{"formula": "oxygen vacancy complexed with nitrogen in the vicinity of the interface of amorphous Al₂O₃ with bixbyite-type In₂O₃(001)", "case": "within non-crystalline Al₂O₃, 5.2 Å from interface no. 1", "xc": "r2SCAN meta-GGA", "remark": "one site in one model; a nearby site is lower; a lower state of another sort isn't counted; a lower structure may be missing; includes a wider rearrangement of the stack; not checked against measurements", "passivation reaction energy (negative if exothermic) exchanging atoms with N2 molecules (Fermi level at mid-gap of bixbyite In2O3) [eV]": -1.21, "passivation reaction energy (negative if exothermic) from NH3, releasing 3/2 H2 (Fermi level at mid-gap of bixbyite In2O3) [eV]": -0.22}
{"formula": "O vacancy with added N near the amorphous HfO₂/amorphous In₂O₃ interface", "case": "within non-crystalline HfO₂, 5.4 Å from interface no. 1", "xc": "HISS", "remark": "one site in one model; a nearby site is lower; a lower state of another sort isn't counted; a lower structure may be missing; the defect moves or rebonds away from this site; an unsure charge correction; not checked against measurements", "passivation reaction energy (negative if exothermic) exchanging atoms with N2 molecules (Fermi level at mid-gap of amorphous In2O3) [eV]": 0.29, "passivation reaction energy (negative if exothermic) from NH3, releasing 3/2 H2 (Fermi level at mid-gap of amorphous In2O3) [eV]": 1.51}